First-principles data

At the r²SCAN level, tetragonal Fe₄Zn [I4/m, #87] shows a net magnetic moment of 2.13 μB per atom.
According to HSE06, CuAu-ordered GaAlN2 [P-4m2] has a net magnetic moment of 0.00 μB per atom.
According to HSE06, InGa3N4 [Cm] has a net magnetic moment of 0.00 μB per atom.
At the r²SCAN level, monoclinic Fe₂LiN₃Sr₂ [C2/c, #15] shows a net magnetic moment of 0.00 μB per atom.